Computed values

free-standing (010) slab of polar orthorhombic (Pca21) Hf0.5Zr0.5O2 with 6 cation layers, polar axis c, Hf and Zr in alternate planes, in-plane lattice relaxed, with areas as cut, bare by r2SCAN+rVV10 (remark: not checked against measurements) -> layer-averaged cation Bader charge (cation layer 1 from the surface, mean of top and bottom) 2.58 e, layer-averaged cation Bader charge (cation layer 2 from the surface, mean of top and bottom) 2.66 e, layer-averaged cation Bader charge (cation layer 3 from the surface, mean of top and bottom) 2.67 e
free-standing (101) slab of polar orthorhombic (Pca21) ZrO2 with 5 cation layers, bulk P ∥ c, clean slab, +/− faces set by P as cut by r2SCAN+rVV10 (remark: not checked against measurements; the film left that phase as it relaxed, and what it became depends on the search) -> average cation Bader charge in cation layer 1 (counted from the positive polar surface) 2.60 e, average cation Bader charge in cation layer 2 (counted from the positive polar surface) 2.66 e, average cation Bader charge in cation layer 3 (counted from the positive polar surface) 2.67 e, average cation Bader charge in cation layer 4 (counted from the positive polar surface) 2.66 e, average cation Bader charge in cation layer 5 (counted from the positive polar surface) 2.60 e
free-standing β-Ga2O3 (001) slab (C2/m phase) with 6 cation layers, 2×1 slab supercell, top and bottom each binding 1 H2O per 37 Å² cell, (hkl) in the 12.2 × 3.0 × 5.8 Å setting by r2SCAN+rVV10 (remark: not checked against measurements) -> layer-averaged cation Bader charge (cation layer 1 from the surface, mean of top and bottom) 1.93 e, layer-averaged cation Bader charge (cation layer 2 from the surface, mean of top and bottom) 1.95 e, layer-averaged cation Bader charge (cation layer 3 from the surface, mean of top and bottom) 1.95 e
a free-standing (011) film of 8 cation layers cut from polar orthorhombic (Pca21) HfO2, polar axis c, at -1.5% biaxial strain, with 1 × (OH⁻ added on the positive face and H⁺ added on the negative face) per 36 Å² cell by r2SCAN+rVV10 (remark: not checked against measurements) -> average cation Bader charge in cation layer 1 (counted from the positive polar surface) 2.61 e, average cation Bader charge in cation layer 2 (counted from the positive polar surface) 2.63 e, average cation Bader charge in cation layer 3 (counted from the positive polar surface) 2.65 e, average cation Bader charge in cation layer 4 (counted from the positive polar surface) 2.65 e, average cation Bader charge in cation layer 5 (counted from the positive polar surface) 2.66 e, average cation Bader charge in cation layer 6 (counted from the positive polar surface) 2.66 e
a free-standing (0001) film of 8 cation layers cut from α (corundum, R-3c) Al2O3, indexed on a 4.8 × 4.8 × 13.0 Å cell, with 1 HF taken up on each face per 20 Å² cell by r2SCAN+rVV10 (remark: not checked against measurements) -> layer-averaged cation Bader charge (cation layer 1 from the surface, mean of top and bottom) 2.50 e, layer-averaged cation Bader charge (cation layer 2 from the surface, mean of top and bottom) 2.52 e, layer-averaged cation Bader charge (cation layer 3 from the surface, mean of top and bottom) 2.52 e, layer-averaged cation Bader charge (cation layer 4 from the surface, mean of top and bottom) 2.52 e
substrate-free film of 12 cation planes cut parallel to (100) from a halite-type AlN crystal (Fm-3m), nothing adsorbed on either face by r2SCAN+rVV10 (remark: not checked against measurements) -> layer-averaged cation Bader charge (cation layer 1 from the surface, mean of top and bottom) 2.44 e, layer-averaged cation Bader charge (cation layer 2 from the surface, mean of top and bottom) 2.47 e, layer-averaged cation Bader charge (cation layer 3 from the surface, mean of top and bottom) 2.47 e, layer-averaged cation Bader charge (cation layer 4 from the surface, mean of top and bottom) 2.47 e, layer-averaged cation Bader charge (cation layer 5 from the surface, mean of top and bottom) 2.47 e, layer-averaged cation Bader charge (cation layer 6 from the surface, mean of top and bottom) 2.47 e
a free-standing (001) film of 9 cation layers cut from rutile (P42/mnm) TiO2, bare by r2SCAN+rVV10 (remark: not checked against measurements) -> layer-averaged cation Bader charge (cation layer 1 from the surface, mean of top and bottom) 2.22 e, layer-averaged cation Bader charge (cation layer 2 from the surface, mean of top and bottom) 2.34 e, layer-averaged cation Bader charge (cation layer 3 from the surface, mean of top and bottom) 2.33 e, layer-averaged cation Bader charge (cation layer 4 from the surface, mean of top and bottom) 2.35 e, layer-averaged cation Bader charge (cation layer 5 from the surface, mean of top and bottom) 2.36 e
a free-standing (110) film of 5 cation layers cut from zinc blende (F-43m) ZnO, indexed on a 4.5 × 4.5 × 4.5 Å cell, bare by r2SCAN+rVV10 (remark: not checked against measurements) -> layer-averaged cation Bader charge (cation layer 1 from the surface, mean of top and bottom) 1.22 e, layer-averaged cation Bader charge (cation layer 2 from the surface, mean of top and bottom) 1.25 e, layer-averaged cation Bader charge (cation layer 3 from the surface, mean of top and bottom) 1.25 e